Relaxed structures from a DFT study of O on F's site next to interstitial F in CaF2 (Fm-3m)

They can include metastable forms and reference structures, such as a clean host or a free molecule. Learned potentials proposed many of the starting structures, and made any amorphous part.

A periodic cell (Ca40F80O), relaxed in HSE06:
121
Lattice="-5.4676 8.2014 8.2014 -8.2014 8.2014 -5.4676 -8.2014 -5.4676 8.2014" pbc="T T T"
F -6.829 6.83 -4.097
Ca -8.191 5.467 -2.736
F -6.83 4.105 -1.373
F -4.113 4.116 -1.357
F -9.537 6.83 -1.372
F -6.823 6.835 -1.367
F -9.569 9.574 -1.375
Ca -2.729 2.733 -0.012
Ca -10.924 5.465 0
Ca -5.481 5.474 0.017
Ca -8.205 8.189 -0.013
Ca -10.945 10.936 -0.016
F -6.807 1.395 1.337
F -9.595 9.543 1.34
F -4.087 1.374 1.355
F -1.362 1.368 1.367
F -12.289 4.09 1.373
F -9.563 4.102 1.367
F -6.833 4.105 1.365
F -4.097 4.109 1.362
F -12.302 6.828 1.372
F -9.569 6.827 1.371
F -6.842 6.828 1.374
F -12.299 9.575 1.373
F -12.315 12.298 1.366
Ca -8.143 0.048 2.673
Ca -2.722 0.001 2.731
Ca -10.93 2.723 2.732
Ca -5.458 2.742 2.728
Ca -13.66 5.463 2.742
Ca -8.204 5.454 2.739
Ca -10.945 8.186 2.734
Ca -13.668 10.934 2.732
Ca -13.664 16.388 2.744
F -4.027 -1.362 4.105
F -9.585 1.282 4.114
F -12.315 1.377 4.115
F -6.839 1.389 4.08
F -4.101 1.373 4.093
F -15.035 4.1 4.104
F -12.299 4.097 4.108
F -9.572 4.061 4.105
F -6.837 4.079 4.103
F -4.102 4.102 4.094
F -15.039 6.837 4.079
F -12.304 6.829 4.101
F -9.579 6.812 4.107
F -6.84 6.768 4.106
F -15.047 9.571 4.089
F -12.315 9.568 4.095
F -9.603 9.563 4.08
F -15.021 12.302 4.1
F -12.267 12.299 4.096
F -15.028 15.031 4.103
F -6.673 -1.307 4.159
Ca -8.143 -2.793 5.515
Ca -5.438 0.013 5.479
Ca -10.998 0.063 5.53
Ca -8.202 2.721 5.468
Ca -13.683 2.752 5.474
Ca -16.405 5.473 5.453
Ca -10.943 5.458 5.475
Ca -5.471 5.456 5.468
Ca -13.673 8.203 5.455
Ca -8.214 8.164 5.481
Ca -16.402 10.943 5.462
Ca -10.927 10.932 5.461
F -9.585 -1.353 6.749
F -9.587 1.381 6.848
F -6.837 1.359 6.826
F -15.043 4.108 6.827
F -12.311 4.108 6.847
F -9.574 4.099 6.84
F -6.845 4.09 6.837
F -17.78 6.842 6.812
F -15.042 6.841 6.767
F -12.306 6.84 6.824
F -9.575 6.821 6.844
F -6.834 6.825 6.845
F -17.777 9.579 6.82
F -15.035 9.579 6.824
F -12.294 9.574 6.82
F -9.556 9.571 6.82
F -17.758 12.305 6.84
F -15.028 12.305 6.828
F -6.807 -4.13 6.862
F -6.839 -1.387 6.856
F -12.313 1.386 6.853
Ca -8.202 0.001 8.188
Ca -10.946 2.761 8.228
Ca -13.689 5.491 8.2
Ca -8.201 5.463 8.208
Ca -16.416 8.216 8.163
Ca -10.922 8.206 8.187
Ca -19.123 10.921 8.205
Ca -13.664 10.947 8.186
F -15.103 6.899 9.41
F -9.572 -1.362 9.528
F -15.067 4.072 9.539
F -12.272 6.871 9.537
F -12.311 1.38 9.575
F -9.574 1.373 9.566
F -12.316 4.124 9.591
F -9.567 4.11 9.577
F -17.805 6.815 9.563
F -9.557 6.841 9.57
F -20.496 9.554 9.573
F -17.758 9.555 9.57
F -15.015 9.6 9.566
Ca -10.943 0.008 10.925
Ca -16.452 5.408 10.875
Ca -19.128 8.196 10.931
Ca -13.689 2.733 10.958
Ca -10.929 5.491 10.958
F -14.039 5.835 11.302
O -14.873 6.672 12.138
F -12.306 1.357 12.307
F -12.272 4.07 12.337
F -17.688 6.846 12.313
F -15.103 3.943 12.365
F -15.015 4.099 15.067

A periodic cell (Ca40F80O, charge -1, net moment 1 μB), relaxed in HSE06:
121
Lattice="-5.4676 8.2014 8.2014 -8.2014 8.2014 -5.4676 -8.2014 -5.4676 8.2014" pbc="T T T"
F -6.832 6.837 -4.1
Ca -8.193 5.466 -2.736
F -6.832 4.102 -1.365
F -4.109 4.106 -1.353
F -9.543 6.825 -1.377
F -6.823 6.831 -1.371
F -9.568 9.568 -1.371
Ca -8.198 2.721 0.01
Ca -2.716 2.736 -0.007
Ca -10.932 5.466 -0.008
Ca -5.472 5.469 0.016
Ca -8.21 8.187 -0.015
Ca -10.918 10.94 0.014
F -6.825 1.372 1.358
F -4.088 1.367 1.367
F -1.36 1.365 1.372
F -12.29 4.101 1.367
F -9.561 4.106 1.365
F -6.833 4.094 1.369
F -4.103 4.095 1.371
F -12.29 6.841 1.371
F -9.568 6.831 1.366
F -6.836 6.814 1.371
F -12.291 9.585 1.383
F -9.571 9.561 1.36
F -12.313 12.302 1.37
Ca -2.73 -0.007 2.731
Ca -10.918 2.727 2.736
Ca -5.476 2.714 2.737
Ca -13.678 5.472 2.713
Ca -8.195 5.468 2.736
Ca -10.918 8.216 2.739
Ca -13.676 10.938 2.736
F -4.034 -1.365 4.103
F -12.311 1.382 4.106
F -9.584 1.4 4.114
F -6.836 1.373 4.1
F -4.089 1.371 4.107
F -15.034 4.104 4.093
F -12.304 4.106 4.094
F -9.57 4.115 4.101
F -6.836 4.08 4.1
F -4.104 4.089 4.105
F -15.037 6.835 4.079
F -12.306 6.839 4.089
F -9.58 6.833 4.105
F -6.841 6.774 4.106
F -15.044 9.571 4.098
F -12.313 9.572 4.1
F -9.587 9.575 4.102
F -15.038 12.304 4.102
F -12.318 12.302 4.1
F -15.024 15.034 4.098
F -6.66 -1.293 4.174
Ca -10.959 0.021 5.488
Ca -5.436 0.022 5.489
Ca -8.203 2.721 5.453
Ca -13.673 2.751 5.469
Ca -16.396 5.471 5.467
Ca -10.955 5.465 5.469
Ca -5.472 5.462 5.461
Ca -13.674 8.195 5.462
Ca -8.222 8.172 5.49
Ca -16.411 10.946 5.463
Ca -10.926 10.94 5.456
F -6.825 -4.109 6.839
F -6.836 -1.367 6.84
F -12.304 1.372 6.839
F -9.568 1.372 6.839
F -6.83 1.373 6.841
F -15.037 4.105 6.814
F -12.307 4.104 6.829
F -9.571 4.098 6.831
F -6.843 4.098 6.837
F -17.782 6.84 6.833
F -15.042 6.84 6.773
F -12.311 6.838 6.812
F -9.582 6.82 6.844
F -6.84 6.825 6.845
F -17.783 9.579 6.82
F -15.041 9.579 6.825
F -12.303 9.573 6.824
F -9.567 9.573 6.835
F -17.748 12.307 6.835
F -15.024 12.3 6.832
F -9.584 -1.353 6.868
Ca -8.199 -5.457 8.188
Ca -8.203 -0.015 8.188
Ca -10.93 2.733 8.2
Ca -8.21 5.464 8.212
Ca -16.423 8.224 8.172
Ca -10.925 8.217 8.189
Ca -19.126 10.923 8.217
Ca -13.679 5.478 8.277
F -15.113 6.911 9.398
F -15.082 4.019 9.486
F -12.26 4.06 9.528
F -12.22 6.882 9.485
F -9.57 -1.366 9.583
F -12.307 1.362 9.571
F -9.571 1.363 9.566
F -9.565 4.102 9.57
F -17.788 6.836 9.574
F -9.547 6.835 9.572
F -20.504 9.559 9.572
F -17.768 9.569 9.572
F -15.033 9.586 9.568
Ca -10.955 0.002 10.933
Ca -13.679 2.81 10.946
Ca -16.28 5.465 10.932
Ca -11.009 5.478 10.945
Ca -13.665 8.078 10.932
Ca -19.128 8.19 10.939
F -13.824 5.622 11.09
F -12.311 1.345 12.305
F -12.22 4.018 12.349
F -17.806 6.854 12.321
O -15.074 6.874 12.34
F -15.114 3.931 12.378
Ca -13.665 5.466 13.545
F -15.033 4.101 15.053

A periodic cell (Ca40F80O), relaxed in DD-r2SCAN (45.6% exact exchange):
121
Lattice="-5.4035 8.1053 8.1053 -8.1053 8.1053 -5.4035 -8.1053 -5.4035 8.1053" pbc="T T T"
Ca -8.102 8.091 -5.391
F -6.748 6.749 -4.047
Ca -8.097 5.402 -2.702
F -6.748 4.057 -1.355
F -9.434 6.75 -1.354
F -6.746 6.754 -1.35
F -9.457 9.461 -1.356
F -4.06 4.065 -1.345
Ca -8.102 2.714 -0.014
Ca -2.696 2.701 -0.009
Ca -10.799 5.402 0.002
Ca -5.414 5.411 0.015
Ca -8.11 8.093 -0.011
Ca -10.816 10.809 -0.013
F -6.728 1.379 1.323
F -4.041 1.358 1.344
F -4.05 4.061 1.345
F -9.483 9.431 1.327
F -1.347 1.352 1.353
F -12.146 4.044 1.359
F -9.452 4.054 1.353
F -6.754 4.058 1.351
F -12.157 6.749 1.359
F -9.457 6.748 1.356
F -6.762 6.751 1.358
F -12.155 9.464 1.36
F -12.168 12.155 1.352
Ca -8.048 0.047 2.644
Ca -2.693 0.001 2.701
Ca -10.802 2.692 2.702
Ca -5.394 2.712 2.698
Ca -13.5 5.399 2.713
Ca -8.108 5.393 2.708
Ca -10.816 8.091 2.705
Ca -13.509 10.807 2.703
F -6.754 1.375 4.037
F -4.051 1.358 4.048
F -4.055 4.057 4.048
F -14.863 6.757 4.038
F -9.488 9.448 4.038
F -14.869 9.459 4.045
F -6.616 -1.29 4.115
F -3.994 -1.344 4.06
F -9.466 1.282 4.062
F -12.166 1.356 4.066
F -12.155 4.046 4.061
F -9.46 4.022 4.059
F -6.757 4.038 4.056
F -14.859 4.052 4.059
F -12.16 6.748 4.058
F -9.468 6.735 4.06
F -6.762 6.701 4.061
F -12.168 9.456 4.051
F -14.85 12.158 4.054
F -12.132 12.155 4.051
F -14.854 14.855 4.057
Ca -5.376 0.015 5.42
Ca -13.52 2.716 5.411
Ca -8.106 2.692 5.405
Ca -16.213 5.409 5.394
Ca -10.815 5.394 5.413
Ca -5.408 5.395 5.407
Ca -13.513 8.107 5.396
Ca -8.12 8.071 5.421
Ca -16.212 10.815 5.4
Ca -10.8 10.804 5.399
Ca -8.048 -2.76 5.451
Ca -10.855 0.049 5.453
F -9.466 -1.342 6.687
F -17.573 6.761 6.736
F -14.867 6.762 6.702
F -12.162 6.76 6.75
F -17.57 9.467 6.741
F -14.86 9.468 6.745
F -12.153 9.461 6.743
F -9.447 9.459 6.745
F -6.728 -4.081 6.783
F -6.754 -1.367 6.779
F -6.757 1.346 6.751
F -12.166 1.366 6.77
F -9.473 1.36 6.765
F -9.462 4.049 6.762
F -6.764 4.044 6.758
F -14.867 4.059 6.752
F -12.168 4.06 6.769
F -9.465 6.74 6.766
F -6.755 6.744 6.767
F -17.553 12.161 6.762
F -14.854 12.162 6.75
Ca -8.106 0.001 8.096
Ca -10.819 2.725 8.13
Ca -13.529 5.426 8.111
Ca -8.107 5.399 8.114
Ca -16.226 8.122 8.072
Ca -10.795 8.11 8.093
Ca -18.9 10.794 8.111
F -14.926 6.819 9.32
F -9.46 -1.346 9.426
F -14.888 4.028 9.433
F -17.593 6.739 9.449
F -12.132 6.786 9.432
F -12.168 1.364 9.464
F -9.462 1.357 9.453
F -12.174 4.075 9.48
F -9.46 4.063 9.467
F -9.448 6.761 9.46
F -20.258 9.444 9.462
F -17.553 9.446 9.46
F -14.843 9.486 9.451
Ca -16.258 5.345 10.75
Ca -10.815 0.009 10.798
Ca -13.529 2.706 10.83
Ca -10.807 5.426 10.831
Ca -18.905 8.099 10.805
F -13.897 5.79 11.194
O -14.718 6.612 12.017
F -12.162 1.345 12.164
F -14.926 3.915 12.223
F -12.132 4.027 12.19
F -17.496 6.761 12.166
F -14.843 4.047 14.89

A periodic cell (Ca40F80O, charge -1, net moment 1 μB), relaxed in DD-r2SCAN (45.6% exact exchange):
121
Lattice="-5.4035 8.1053 8.1053 -8.1053 8.1053 -5.4035 -8.1053 -5.4035 8.1053" pbc="T T T"
F -6.751 6.756 -4.05
F -9.445 6.742 -1.363
F -6.749 6.749 -1.356
F -9.46 9.454 -1.356
F -6.751 4.055 -1.349
F -4.061 4.062 -1.337
Ca -8.102 2.693 0.008
Ca -2.683 2.706 -0.007
Ca -10.811 5.4 -0.009
Ca -5.409 5.41 0.019
Ca -8.121 8.086 -0.019
Ca -10.794 10.812 0.011
F -6.744 1.36 1.342
F -4.04 1.355 1.349
F -9.45 4.059 1.349
F -9.46 6.749 1.349
F -9.464 9.449 1.343
F -1.345 1.349 1.357
F -6.753 4.05 1.354
F -4.054 4.048 1.354
F -12.145 4.051 1.355
F -6.757 6.74 1.355
F -12.147 6.759 1.357
F -12.15 9.472 1.367
F -12.168 12.159 1.353
Ca -2.705 -0.009 2.698
Ca -10.788 2.695 2.706
Ca -5.41 2.688 2.704
Ca -13.515 5.406 2.688
Ca -8.099 5.409 2.704
Ca -10.794 8.116 2.707
Ca -13.514 10.81 2.705
F -6.754 1.36 4.05
F -14.859 4.056 4.05
F -12.159 4.056 4.047
F -14.86 6.754 4.042
F -12.162 6.758 4.044
F -6.611 -1.272 4.131
F -4.01 -1.348 4.055
F -12.166 1.365 4.062
F -9.468 1.376 4.064
F -4.042 1.357 4.057
F -6.755 4.042 4.052
F -4.056 4.044 4.056
F -9.457 4.065 4.053
F -6.759 6.715 4.057
F -9.468 6.751 4.057
F -14.866 9.458 4.05
F -12.168 9.459 4.053
F -9.472 9.46 4.05
F -14.859 12.159 4.054
F -12.17 12.158 4.052
F -14.849 14.858 4.051
Ca -10.836 0.026 5.43
Ca -5.375 0.022 5.426
Ca -13.514 2.721 5.41
Ca -8.104 2.691 5.388
Ca -16.204 5.406 5.409
Ca -10.827 5.401 5.409
Ca -5.407 5.405 5.396
Ca -13.513 8.098 5.404
Ca -8.123 8.078 5.424
Ca -16.22 10.819 5.4
Ca -10.797 10.812 5.392
Ca -13.502 13.506 5.401
F -9.455 4.049 6.749
F -14.862 4.057 6.74
F -14.865 6.759 6.715
F -12.165 6.759 6.737
F -17.571 9.464 6.741
F -14.863 9.468 6.745
F -12.156 9.464 6.743
F -6.744 -4.061 6.764
F -6.754 -1.354 6.764
F -9.468 -1.34 6.78
F -12.164 1.357 6.761
F -9.455 1.353 6.756
F -6.751 1.357 6.761
F -12.163 4.057 6.751
F -6.761 4.05 6.756
F -9.466 6.742 6.762
F -6.758 6.745 6.766
F -17.573 6.759 6.751
F -9.45 9.466 6.751
F -17.544 12.161 6.755
F -14.849 12.156 6.752
Ca -8.102 -5.395 8.097
Ca -8.104 -0.015 8.095
Ca -10.796 2.697 8.101
Ca -8.115 5.4 8.118
Ca -16.229 8.126 8.078
Ca -10.791 8.125 8.088
Ca -18.896 10.789 8.125
Ca -13.516 5.412 8.209
F -14.939 6.834 9.316
F -14.922 3.966 9.37
F -12.101 3.998 9.401
F -12.071 6.818 9.37
F -9.457 -1.35 9.469
F -12.163 1.347 9.46
F -9.455 1.345 9.453
F -9.452 4.055 9.459
F -17.577 6.752 9.46
F -9.439 6.756 9.459
F -20.261 9.445 9.464
F -17.555 9.453 9.465
F -14.853 9.473 9.455
Ca -10.827 0.006 10.805
Ca -13.516 2.805 10.816
Ca -16.096 5.389 10.792
Ca -10.909 5.413 10.816
Ca -13.493 7.991 10.793
Ca -18.902 8.094 10.812
F -13.603 5.499 10.902
F -12.165 1.334 12.162
F -14.939 3.912 12.238
F -12.071 3.966 12.221
F -17.589 6.77 12.174
O -14.901 6.797 12.2
Ca -13.493 5.39 13.394
F -14.853 4.052 14.876

A periodic cell (Ca40F80O), relaxed in r2SCAN:
121
Lattice="-5.4383 8.1575 8.1575 -8.1575 8.1575 -5.4383 -8.1575 -5.4383 8.1575" pbc="T T T"
Ca -8.154 8.144 -5.426
F -6.793 6.794 -4.073
Ca -8.149 5.438 -2.719
F -6.793 4.083 -1.363
F -9.491 6.794 -1.362
F -6.789 6.799 -1.358
F -9.518 9.523 -1.365
F -4.09 4.093 -1.35
Ca -8.154 2.73 -0.012
Ca -2.715 2.719 -0.009
Ca -10.867 5.437 0.003
Ca -5.452 5.445 0.018
Ca -8.162 8.146 -0.01
Ca -10.886 10.879 -0.012
F -6.772 1.387 1.332
F -9.544 9.492 1.335
F -4.067 1.367 1.352
F -1.356 1.362 1.361
F -12.224 4.07 1.368
F -9.513 4.079 1.363
F -6.798 4.083 1.361
F -4.077 4.087 1.356
F -12.236 6.792 1.368
F -9.518 6.792 1.366
F -6.807 6.793 1.369
F -12.232 9.526 1.37
F -12.247 12.233 1.361
Ca -8.101 0.044 2.663
Ca -2.71 0.002 2.719
Ca -10.872 2.709 2.72
Ca -5.43 2.728 2.717
Ca -13.587 5.435 2.729
Ca -8.161 5.426 2.727
Ca -10.886 8.144 2.723
Ca -13.596 10.877 2.72
F -4.014 -1.353 4.087
F -6.649 -1.298 4.141
F -9.531 1.284 4.092
F -12.247 1.368 4.094
F -6.8 1.382 4.063
F -4.078 1.367 4.074
F -9.522 4.044 4.086
F -14.956 4.079 4.084
F -12.234 4.074 4.088
F -6.802 4.061 4.083
F -4.081 4.082 4.075
F -6.805 6.738 4.088
F -14.959 6.802 4.062
F -12.239 6.793 4.083
F -9.529 6.777 4.087
F -14.966 9.521 4.07
F -12.248 9.518 4.077
F -9.549 9.511 4.064
F -14.944 12.237 4.081
F -12.207 12.234 4.077
F -14.949 14.951 4.084
Ca -13.609 2.736 5.446
Ca -8.159 2.708 5.441
Ca -16.319 5.445 5.427
Ca -10.885 5.429 5.448
Ca -5.443 5.429 5.442
Ca -13.6 8.16 5.43
Ca -16.316 10.885 5.435
Ca -10.869 10.874 5.434
Ca -8.102 -2.776 5.484
Ca -5.41 0.015 5.455
Ca -10.934 0.057 5.497
Ca -8.173 8.122 5.456
F -9.531 -1.348 6.724
F -14.963 6.806 6.739
F -6.772 -4.107 6.826
F -6.8 -1.376 6.821
F -12.247 1.378 6.817
F -9.536 1.372 6.812
F -6.801 1.355 6.794
F -14.964 4.087 6.794
F -12.247 4.086 6.814
F -9.523 4.076 6.806
F -6.809 4.069 6.802
F -17.687 6.805 6.779
F -12.242 6.804 6.792
F -9.527 6.783 6.811
F -6.798 6.789 6.811
F -17.684 9.529 6.784
F -14.956 9.529 6.79
F -12.231 9.523 6.786
F -9.508 9.52 6.788
F -17.665 12.24 6.806
F -14.949 12.24 6.794
Ca -8.159 0.001 8.147
Ca -16.33 8.174 8.123
Ca -10.865 8.163 8.146
Ca -10.889 2.746 8.185
Ca -8.158 5.434 8.167
Ca -13.617 5.462 8.16
Ca -19.022 10.864 8.164
F -15.022 6.863 9.371
F -9.522 -1.353 9.484
F -12.247 1.374 9.526
F -9.523 1.366 9.516
F -14.983 4.053 9.492
F -12.254 4.104 9.544
F -9.52 4.089 9.529
F -17.706 6.782 9.512
F -12.208 6.829 9.49
F -9.508 6.805 9.522
F -20.388 9.505 9.524
F -17.665 9.506 9.521
F -14.938 9.547 9.515
Ca -16.36 5.381 10.821
Ca -10.886 0.009 10.869
Ca -13.618 2.72 10.902
Ca -10.873 5.462 10.902
Ca -19.026 8.152 10.875
F -13.965 5.806 11.245
O -14.816 6.658 12.097
F -12.241 1.352 12.243
F -17.602 6.808 12.247
F -15.023 3.932 12.302
F -12.209 4.051 12.269
F -14.938 4.075 14.986

A periodic cell (Ca40F80O, charge -1, net moment 1 μB), relaxed in r2SCAN:
121
Lattice="-5.4383 8.1575 8.1575 -8.1575 8.1575 -5.4383 -8.1575 -5.4383 8.1575" pbc="T T T"
F -6.795 6.8 -4.078
Ca -8.15 5.437 -2.721
F -6.795 4.08 -1.357
F -9.497 6.788 -1.369
F -6.788 6.794 -1.364
F -9.516 9.517 -1.364
F -4.084 4.082 -1.348
Ca -8.154 2.708 0.01
Ca -2.702 2.721 -0.007
Ca -10.874 5.437 -0.006
Ca -5.44 5.441 0.014
Ca -8.167 8.143 -0.014
Ca -10.86 10.882 0.013
F -6.789 1.365 1.353
F -4.066 1.361 1.36
F -1.352 1.358 1.364
F -12.224 4.079 1.361
F -9.51 4.084 1.358
F -6.795 4.073 1.362
F -4.08 4.074 1.363
F -12.222 6.804 1.365
F -9.516 6.794 1.359
F -6.798 6.781 1.364
F -12.224 9.535 1.378
F -9.519 9.511 1.353
F -12.246 12.237 1.363
Ca -2.716 -0.006 2.717
Ca -10.859 2.713 2.721
Ca -5.445 2.701 2.722
Ca -13.603 5.442 2.701
Ca -8.151 5.439 2.722
Ca -10.86 8.171 2.725
Ca -13.601 10.88 2.723
F -4.02 -1.356 4.082
F -12.242 1.371 4.082
F -9.526 1.393 4.086
F -6.797 1.366 4.08
F -4.065 1.365 4.084
F -14.953 4.081 4.073
F -12.238 4.082 4.074
F -9.518 4.093 4.08
F -6.798 4.061 4.079
F -4.082 4.069 4.082
F -6.803 6.744 4.084
F -14.956 6.798 4.061
F -12.239 6.802 4.069
F -9.528 6.794 4.084
F -14.963 9.52 4.077
F -12.246 9.52 4.079
F -9.533 9.521 4.081
F -14.958 12.238 4.081
F -12.251 12.236 4.079
F -14.944 14.954 4.077
F -6.632 -1.285 4.153
Ca -10.89 0.012 5.45
Ca -13.598 2.733 5.441
Ca -8.158 2.707 5.425
Ca -16.308 5.441 5.439
Ca -10.895 5.435 5.442
Ca -5.442 5.434 5.433
Ca -13.6 8.152 5.434
Ca -16.324 10.888 5.434
Ca -10.867 10.88 5.428
Ca -5.406 0.023 5.461
Ca -8.178 8.128 5.462
F -14.961 6.803 6.744
F -6.789 -4.085 6.803
F -9.526 -1.352 6.831
F -6.797 -1.359 6.804
F -12.237 1.362 6.8
F -9.514 1.362 6.8
F -6.792 1.367 6.805
F -14.956 4.083 6.781
F -12.242 4.082 6.796
F -9.519 4.075 6.795
F -6.805 4.077 6.801
F -17.686 6.803 6.794
F -12.246 6.801 6.779
F -9.531 6.782 6.809
F -6.803 6.787 6.809
F -17.689 9.529 6.782
F -14.96 9.529 6.787
F -12.237 9.522 6.788
F -9.515 9.522 6.798
F -17.656 12.242 6.799
F -14.944 12.234 6.796
Ca -8.154 -5.428 8.146
Ca -8.158 -0.013 8.146
Ca -16.335 8.181 8.128
Ca -10.866 8.173 8.146
Ca -10.872 2.717 8.155
Ca -8.167 5.434 8.169
Ca -13.607 5.45 8.233
Ca -19.024 10.865 8.173
F -15.001 4 9.438
F -12.157 6.845 9.438
F -15.032 6.874 9.355
F -9.518 -1.358 9.531
F -12.242 1.358 9.52
F -9.519 1.356 9.514
F -12.198 4.041 9.48
F -9.517 4.082 9.52
F -17.69 6.8 9.521
F -9.498 6.799 9.523
F -20.394 9.508 9.521
F -17.673 9.518 9.522
F -14.952 9.533 9.516
Ca -10.895 0.003 10.874
Ca -13.607 2.795 10.888
Ca -16.201 5.437 10.875
Ca -10.951 5.45 10.889
Ca -13.593 8.044 10.876
Ca -19.025 8.147 10.88
F -13.744 5.587 11.025
F -12.246 1.341 12.239
F -17.71 6.81 12.248
F -15.032 3.917 12.312
F -12.157 3.999 12.284
O -14.992 6.835 12.273
Ca -13.593 5.437 13.482
F -14.952 4.077 14.971
